Simulation summary

With LDA+U, we obtain for the (11-20) surface of trigonal NiP2O6 (P-31m) (6.7 Å film) (remark: not the ground state; doubtful: it includes the strain energy of another functional's geometry) a surface energy of 2.13 J/m².
With DFT-PBE, we obtain for the (1 0 0) surface of rutile TiO2 (P42/mnm) (13.8 Å film) a surface energy of 0.59 J/m². In the lab, TiO2 (rutile, P42/mnm) shows a mean surface energy of 2.2 J/m² (surface enthalpy).
With DFT-r2SCAN, we obtain for the (010) surface of TiVO4 (Cmmm) (13.1 Å film) (remark: doubtful: it includes the strain energy of another functional's geometry) a surface energy of 0.38 J/m².
With DFT-PBEsol, we obtain for the (001) surface of SnGe2O6 (C2/c) (8.0 Å film) a surface energy of 1.42 J/m².
With PET-MAD-S 1.6 (machine-learned potential), we obtain for the (10-10) surface of rhombohedral MnCu (R-3m) (4.2 Å film) a surface energy of 2.29 J/m².
With DFT-r2SCAN, we obtain for the (0 0 1) surface of B1 ScSe (16.2 Å film) (remark: doubtful: it includes the strain energy of another functional's geometry) a surface energy of 0.35 J/m².
With DFT-PBE, we obtain for the (1 1 0) surface of InSb (14.1 Å film) a surface energy of 0.35 J/m².
With PET-OMat-S (machine-learned potential), we obtain for the (11-20) surface of rhombohedral InGa4Sb5 (R3m) (4.5 Å film) a surface energy of 0.34 J/m².
Calculations on the (10-10) surface of AlN (5.4 Å film) with PBE+D4 (remark: doubtful: it includes the strain energy of another functional's geometry) yield a surface energy of 2.37 J/m².
Calculations on the (1 1 0) surface of cubic PtNiSi (F-43m) (5.9 Å film) with SevenNet-l3i5 (machine-learned potential) yield a surface energy of 1.34 J/m².
Calculations on the (100) surface of TiIrO4 (Cmmm) (9.6 Å film) with DFT-PBEsol yield a surface energy of 1.53 J/m².
Calculations on the (001) surface of B33 ZrNi (Cmcm) (10.2 Å film) with DFT-PBE yield a surface energy of 1.85 J/m².
Calculations on the (11-20) surface of trigonal InGaP2 (P3m1) (8.1 Å film) with DFT-PBE yield a surface energy of 0.50 J/m².
Calculations on the (0 1 0) surface of aragonite-type SrCO3 (10.3 Å film) with DFT-r2SCAN (remark: doubtful: it includes the strain energy of another functional's geometry) yield a surface energy of 0.91 J/m².
With DFT-PBEsol, we obtain for the (11-20) surface of rhombohedral In3Ga2P4As (R3m) (8.2 Å film) (remark: doubtful: it includes the strain energy of another functional's geometry) a surface energy of 0.64 J/m².
Calculations on the (0001) surface of 4H-Ag (11.9 Å film) with SevenNet-0 (machine-learned potential) yield a surface energy of 0.72 J/m². When Ag (Fm-3m) is measured, the mean surface energy is 1.14 J/m² (crystal-vapor).